When Ba3Zn2P4 (space group #12) is calculated with r²SCAN, the bulk modulus is 49 GPa.
When Mg2ZnSe2S (space group #36) is calculated with r²SCAN, the volume is 23.8 Å³ per atom.
We ran r²SCAN, from the optical spectrum on CaRhBi2 (space group P4/nmm) and found that its plasma energy of the free electrons is 5.74 eV.
We ran Boltzmann equation in r²SCAN+rVV10 on SbAsTe3 (space group #12) and found that its share of the lattice thermal conductivity that is tunnelling between modes at 300 K by the Boltzmann equation in r2SCAN is 12.00 %, its ratio of the best direction's lattice thermal conductivity to the worst's at 300 K by the Boltzmann equation in r2SCAN is 2.89, its lattice thermal conductivity in its worst direction at 300 K by the Boltzmann equation in r2SCAN is 0.62 W/(m K), its mean width of the phonons, as a share of their frequency, at 300 K by the Boltzmann equation in r2SCAN is 3.60 % and its mean lattice thermal conductivity at 300 K by the Boltzmann equation in r2SCAN is 1.17 W/(m K).
We ran r²SCAN on Hf2GeAs3 (space group #115) and found that its formation energy is -0.79 eV per atom.
We ran r²SCAN on CrThN2 (space group #129) and found that its volume is 13.3 Å³ per atom.
When 2H-gallium phosphide is calculated with r²SCAN+rVV10, the density is 4.16 g/cm³, the energy above competing phases is 10 meV/atom and the cohesive energy is 3.79 eV/atom. As measured, GaP (F-43m) has a cohesive energy of 3.56 eV per atom (bulk 3D crystal). As measured, GaP (cubic -43m, F-43m) has a density of 4130 kg/m³.
When PtPb2 (space group #140) is calculated with r²SCAN, the bulk modulus is 83 GPa.
We ran Meep, on r²SCAN on LaAu3Si2 (space group C2/m) and found that its wire-grid extinction ratio at 365 nm is 26.1 dB and its wire-grid transmittance at 365 nm is 65 %.
We ran r²SCAN, with independent particles on Zr2Co2In (space group #127) and found that its film's extinction coefficient k at 365 nm is 3.10 and its film's refractive index n at 365 nm is 2.38.
When GdCu4In (space group #216) is calculated with r²SCAN, the density is 9.34 g/cm³, the energy above competing phases is -18 meV/atom, the cohesive energy is 3.94 eV/atom and the states at Fermi level is 0.02 per eV per atom.
We ran Boltzmann equation in the hybrid HSE06 on RbLiSe (space group #129) and found that its share of the lattice thermal conductivity that is tunnelling between modes at 300 K by the Boltzmann equation in HSE06 is 4.91 %, its ratio of the best direction's lattice thermal conductivity to the worst's at 300 K by the Boltzmann equation in HSE06 is 1.92, its lattice thermal conductivity in its worst direction at 300 K by the Boltzmann equation in HSE06 is 1.11 W/(m K), its mean width of the phonons, as a share of their frequency, at 300 K by the Boltzmann equation in HSE06 is 3.46 % and its mean lattice thermal conductivity in HSE06 at 300 K is 1.79 W/(m K).